Simulation summary

* argon–arsenic neutral-atom pair in isolation, interaction energy as a fraction of the bare internuclear repulsion, lowest state identified: scalar-relativistic r2SCAN (remark: not checked against measurements) screening function (0.2 Å apart) 0.258, screening function (0.25 Å apart) 0.197, screening function (0.3 Å apart) 0.153, screening function (0.35 Å apart) 0.122, screening function (0.4 Å apart) 0.0999, screening function (0.45 Å apart) 0.0829
* copper–strontium neutral-atom pair in isolation, interaction energy as a fraction of the bare internuclear repulsion, lowest state identified: scalar-relativistic r2SCAN (remark: not checked against measurements) screening function (2 Å apart) 4.07e-05, screening function (2.2 Å apart) -0.000118, screening function (2.4 Å apart) -0.000218
* an isolated pair of neutral He and Ar atoms, lowest electronic state found, the interaction energy over the bare nuclei's repulsion: scalar-relativistic r2SCAN (remark: this method missed its lab check on noble gases' repulsion below 80 eV) screening function (0.6 Å apart) 0.0894, screening function (0.7 Å apart) 0.0678, screening function (0.8 Å apart) 0.0551, screening function (0.9 Å apart) 0.0464, screening function (1 Å apart) 0.0382, screening function (1.1 Å apart) 0.0311
* an isolated pair of neutral Be and Tl atoms, lowest electronic state found, the interaction energy over the bare nuclei's repulsion: scalar-relativistic r2SCAN (remark: not checked against measurements) screening function (0.15 Å apart) 0.300, screening function (0.2 Å apart) 0.222, screening function (0.25 Å apart) 0.172, screening function (0.3 Å apart) 0.137, screening function (0.35 Å apart) 0.109, screening function (0.4 Å apart) 0.0877
* an isolated pair of neutral Mo and Pb atoms, lowest electronic state found, the interaction energy over the bare nuclei's repulsion: scalar-relativistic r2SCAN (remark: not checked against measurements) screening function (0.4 Å apart) 0.0633, screening function (0.45 Å apart) 0.0498, screening function (0.5 Å apart) 0.0397, screening function (0.6 Å apart) 0.0263, screening function (0.7 Å apart) 0.0180, screening function (0.8 Å apart) 0.0122
* tin–lutetium neutral-atom pair in isolation, interaction energy as a fraction of the bare internuclear repulsion, lowest state identified: scalar-relativistic r2SCAN (remark: not checked against measurements) screening function (2.6 Å apart) -9.99e-05
* indium–thallium neutral-atom pair in isolation, interaction energy as a fraction of the bare internuclear repulsion, lowest state identified: scalar-relativistic r2SCAN (remark: not checked against measurements; lacks spin-orbit coupling, which matters here) screening function (1.2 Å apart) 0.00303, screening function (1.3 Å apart) 0.00214, screening function (1.4 Å apart) 0.00149, screening function (1.5 Å apart) 0.00104, screening function (1.6 Å apart) 0.000714, screening function (1.8 Å apart) 0.000325
* neon–titanium neutral-atom pair in isolation, interaction energy as a fraction of the bare internuclear repulsion, lowest state identified: scalar-relativistic r2SCAN (remark: not checked against measurements; r2SCAN's free Ti atom has a configuration that isn't the lowest in CCSD(T)) screening function (1.3 Å apart) 0.00534, screening function (1.4 Å apart) 0.00373, screening function (1.5 Å apart) 0.00255, screening function (1.6 Å apart) 0.00176, screening function (1.8 Å apart) 0.000845, screening function (2 Å apart) 0.000394
* argon–krypton neutral-atom pair in isolation, interaction energy as a fraction of the bare internuclear repulsion, lowest state identified: scalar-relativistic r2SCAN (remark: this method missed its lab check on noble gases' repulsion below 80 eV) screening function (0.2 Å apart) 0.253, screening function (0.25 Å apart) 0.194, screening function (0.3 Å apart) 0.152, screening function (0.35 Å apart) 0.122, screening function (0.4 Å apart) 0.101, screening function (0.45 Å apart) 0.0827
* oxygen–chromium neutral-atom pair in isolation, interaction energy as a fraction of the bare internuclear repulsion, lowest state identified: scalar-relativistic r2SCAN (remark: not checked against measurements) screening function (0.9 Å apart) 0.0114, screening function (1 Å apart) 0.00680, screening function (1.1 Å apart) 0.00349, screening function (1.2 Å apart) 0.00108, screening function (1.3 Å apart) -0.000654, screening function (1.4 Å apart) -0.00178
* oxygen–cadmium neutral-atom pair in isolation, interaction energy as a fraction of the bare internuclear repulsion, lowest state identified: scalar-relativistic r2SCAN (remark: not checked against measurements) screening function (1.1 Å apart) 0.00660, screening function (1.2 Å apart) 0.00425, screening function (1.3 Å apart) 0.00258, screening function (1.4 Å apart) 0.00143, screening function (1.5 Å apart) 0.000647, screening function (1.6 Å apart) 0.000145
* silver–gold neutral-atom pair in isolation, interaction energy as a fraction of the bare internuclear repulsion, lowest state identified: scalar-relativistic r2SCAN (remark: not checked against measurements) screening function (0.9 Å apart) 0.00782, screening function (1 Å apart) 0.00551, screening function (1.1 Å apart) 0.00391, screening function (1.2 Å apart) 0.00277, screening function (1.3 Å apart) 0.00194, screening function (1.4 Å apart) 0.00135
* an isolated pair of neutral W and Au atoms, lowest electronic state found, the interaction energy over the bare nuclei's repulsion: scalar-relativistic r2SCAN (remark: not checked against measurements) screening function (1 Å apart) 0.00370
* vanadium–germanium neutral-atom pair in isolation, interaction energy as a fraction of the bare internuclear repulsion, lowest state identified: scalar-relativistic r2SCAN (remark: not checked against measurements; r2SCAN's free V atom has a configuration that isn't the lowest in CCSD(T)) screening function (1.5 Å apart) 0.00128, screening function (1.6 Å apart) 0.000739, screening function (1.8 Å apart) 7.77e-05, screening function (2 Å apart) -0.000238, screening function (2.2 Å apart) -0.000379
* tungsten–osmium neutral-atom pair in isolation, interaction energy as a fraction of the bare internuclear repulsion, lowest state identified: scalar-relativistic r2SCAN (remark: not checked against measurements) screening function (1 Å apart) 0.00340
* fluorine–tungsten neutral-atom pair in isolation, interaction energy as a fraction of the bare internuclear repulsion, lowest state identified: scalar-relativistic r2SCAN (remark: not checked against measurements; lacks spin-orbit coupling, which matters here) screening function (1.4 Å apart) 0.000273, screening function (1.5 Å apart) -0.000240, screening function (1.6 Å apart) -0.000592
* ruthenium–platinum neutral-atom pair in isolation, interaction energy as a fraction of the bare internuclear repulsion, lowest state identified: scalar-relativistic r2SCAN (remark: not checked against measurements) screening function (0.4 Å apart) 0.0629, screening function (0.45 Å apart) 0.0491, screening function (0.5 Å apart) 0.0387, screening function (0.6 Å apart) 0.0253, screening function (0.7 Å apart) 0.0170, screening function (0.8 Å apart) 0.0113
* gallium–lead neutral-atom pair in isolation, interaction energy as a fraction of the bare internuclear repulsion, lowest state identified: scalar-relativistic r2SCAN (remark: not checked against measurements; lacks spin-orbit coupling, which matters here) screening function (1.1 Å apart) 0.00402, screening function (1.2 Å apart) 0.00276, screening function (1.3 Å apart) 0.00191, screening function (1.4 Å apart) 0.00131, screening function (1.5 Å apart) 0.000896, screening function (1.6 Å apart) 0.000601
* barium–lutetium neutral-atom pair in isolation, interaction energy as a fraction of the bare internuclear repulsion, lowest state identified: scalar-relativistic r2SCAN (remark: not checked against measurements) screening function (0.4 Å apart) 0.0590, screening function (0.45 Å apart) 0.0456, screening function (0.5 Å apart) 0.0361, screening function (0.6 Å apart) 0.0235, screening function (0.7 Å apart) 0.0156, screening function (0.8 Å apart) 0.0105
* an isolated pair of neutral C and Y atoms, lowest electronic state found, the interaction energy over the bare nuclei's repulsion: scalar-relativistic r2SCAN (remark: not checked against measurements) screening function (0.4 Å apart) 0.115, screening function (0.45 Å apart) 0.0936, screening function (0.5 Å apart) 0.0773, screening function (0.6 Å apart) 0.0542, screening function (0.7 Å apart) 0.0381, screening function (0.8 Å apart) 0.0260
* phosphorus–lutetium neutral-atom pair in isolation, interaction energy as a fraction of the bare internuclear repulsion, lowest state identified: scalar-relativistic r2SCAN (remark: not checked against measurements) screening function (2 Å apart) -0.000275, screening function (2.2 Å apart) -0.000435
* yttrium–rhodium neutral-atom pair in isolation, interaction energy as a fraction of the bare internuclear repulsion, lowest state identified: scalar-relativistic r2SCAN (remark: not checked against measurements) screening function (0.3 Å apart) 0.124, screening function (0.35 Å apart) 0.0987, screening function (0.4 Å apart) 0.0800, screening function (0.45 Å apart) 0.0632, screening function (0.5 Å apart) 0.0506, screening function (0.6 Å apart) 0.0341
* sulfur–lanthanum neutral-atom pair in isolation, interaction energy as a fraction of the bare internuclear repulsion, lowest state identified: scalar-relativistic r2SCAN (remark: not checked against measurements; r2SCAN's free La atom has a configuration that isn't the lowest in CCSD(T)) screening function (1 Å apart) 0.0122, screening function (1.1 Å apart) 0.00905, screening function (1.2 Å apart) 0.00654, screening function (1.3 Å apart) 0.00460, screening function (1.4 Å apart) 0.00315, screening function (1.5 Å apart) 0.00204
* chromium–barium neutral-atom pair in isolation, interaction energy as a fraction of the bare internuclear repulsion, lowest state identified: scalar-relativistic r2SCAN (remark: not checked against measurements) screening function (2.2 Å apart) 8.73e-05, screening function (2.4 Å apart) 1.9e-05, screening function (2.6 Å apart) -2.16e-05, screening function (2.8 Å apart) -5.93e-05
* scandium–zirconium neutral-atom pair in isolation, interaction energy as a fraction of the bare internuclear repulsion, lowest state identified: scalar-relativistic r2SCAN (remark: not checked against measurements; r2SCAN's free Zr atom has a configuration that isn't the lowest in CCSD(T)) screening function (0.9 Å apart) 0.0144, screening function (1 Å apart) 0.0102, screening function (1.1 Å apart) 0.00713, screening function (1.2 Å apart) 0.00500, screening function (1.3 Å apart) 0.00344, screening function (1.4 Å apart) 0.00230
* an isolated pair of neutral Al and Ta atoms, lowest electronic state found, the interaction energy over the bare nuclei's repulsion: scalar-relativistic r2SCAN (remark: not checked against measurements) screening function (0.25 Å apart) 0.164, screening function (0.3 Å apart) 0.125, screening function (0.35 Å apart) 0.0971, screening function (0.4 Å apart) 0.0771, screening function (0.45 Å apart) 0.0619, screening function (0.5 Å apart) 0.0499
* gallium–rhodium neutral-atom pair in isolation, interaction energy as a fraction of the bare internuclear repulsion, lowest state identified: scalar-relativistic r2SCAN (remark: not checked against measurements) screening function (0.7 Å apart) 0.0217, screening function (0.8 Å apart) 0.0149, screening function (0.9 Å apart) 0.0105, screening function (1 Å apart) 0.00732, screening function (1.1 Å apart) 0.00507, screening function (1.2 Å apart) 0.00343
* an isolated pair of neutral Ni and Pt atoms, lowest electronic state found, the interaction energy over the bare nuclei's repulsion: scalar-relativistic r2SCAN (remark: not checked against measurements) screening function (0.35 Å apart) 0.0858, screening function (0.4 Å apart) 0.0664, screening function (0.45 Å apart) 0.0524, screening function (0.5 Å apart) 0.0419, screening function (0.6 Å apart) 0.0267, screening function (0.7 Å apart) 0.0169
* chromium–palladium neutral-atom pair in isolation, interaction energy as a fraction of the bare internuclear repulsion, lowest state identified: scalar-relativistic r2SCAN (remark: not checked against measurements) screening function (0.6 Å apart) 0.0378, screening function (0.7 Å apart) 0.0242, screening function (0.8 Å apart) 0.0158, screening function (0.9 Å apart) 0.0106, screening function (1 Å apart) 0.00720, screening function (1.1 Å apart) 0.00490
* technetium–osmium neutral-atom pair in isolation, interaction energy as a fraction of the bare internuclear repulsion, lowest state identified: scalar-relativistic r2SCAN (remark: not checked against measurements) screening function (0.35 Å apart) 0.0808, screening function (0.4 Å apart) 0.0633, screening function (0.45 Å apart) 0.0495, screening function (0.5 Å apart) 0.0388, screening function (0.6 Å apart) 0.0250, screening function (0.7 Å apart) 0.0167
* argon–cadmium neutral-atom pair in isolation, interaction energy as a fraction of the bare internuclear repulsion, lowest state identified: scalar-relativistic r2SCAN (remark: not checked against measurements) screening function (0.25 Å apart) 0.182, screening function (0.3 Å apart) 0.146, screening function (0.35 Å apart) 0.116, screening function (0.4 Å apart) 0.0931, screening function (0.5 Å apart) 0.0626, screening function (0.6 Å apart) 0.0442
* zinc–rhenium neutral-atom pair in isolation, interaction energy as a fraction of the bare internuclear repulsion, lowest state identified: scalar-relativistic r2SCAN (remark: not checked against measurements; lacks spin-orbit coupling, which matters here) screening function (1 Å apart) 0.00503, screening function (1.1 Å apart) 0.00348, screening function (1.2 Å apart) 0.00242, screening function (1.3 Å apart) 0.00170, screening function (1.4 Å apart) 0.00118, screening function (1.5 Å apart) 0.000822